[RPBE] rock-salt SrS (Fm-3m): highest Γ phonon frequency (with NAC) = 270 1/cm, LO(Γ) frequency = 270 1/cm; vs expt.: zone-centre LO phonon = 282 cm⁻¹
[RPBE] YBCO (Ba2YCu3O7) (remark: the same as without the splitting, since it is a metal in RPBE): highest Γ phonon frequency (with NAC) = 535 1/cm
[hybrid DFT (HSE06)] Ta2AlC MAX phase (remark: the same as without the splitting, since it is a metal in HSE06): highest Γ phonon frequency (with NAC) = 691 1/cm
[PBE+U] Li3NiCoMnO6 (C2): highest Γ phonon frequency (with NAC) = 641 1/cm
[DFT-PBE] β-Cs2SO4: highest Γ phonon frequency (with NAC) = 1100 1/cm
[DFT (r2SCAN)] γ-CuI (F-43m, cubic): highest Γ phonon frequency (with NAC) = 144 1/cm, LO(Γ) frequency = 144 1/cm; vs expt.: zone-centre LO phonon = 18.7 meV (zincblende, 4 K)
[r²SCAN+D3] AlSb: highest Γ phonon frequency (with NAC) = 339 1/cm, LO(Γ) frequency = 339 1/cm; vs expt.: zone-centre LO phonon = 340 cm⁻¹ (zincblende)
[RPBE] monoclinic Na2Ti3O7 (P2_1/m, monoclinic): highest Γ phonon frequency (with NAC) = 891 1/cm